Calculations on the recoil ejection of Si from the surface of p(2×2)-reconstructed clean Si(100) with buckled dimers (kick 50° from the outward normal at a random open azimuth to the Si atom, which has 3 Si-Si bonds to the surface and is outermost, 1.18 nm² cell at 0 K) with r²SCAN+rVV10 on r²SCAN geometries (remark: the same calculation in r2SCAN missed its lab check on differences between elements' cohesive energies) yield an unrelaxed removal energy of neutral Si (all atoms fixed) of 6.47 eV.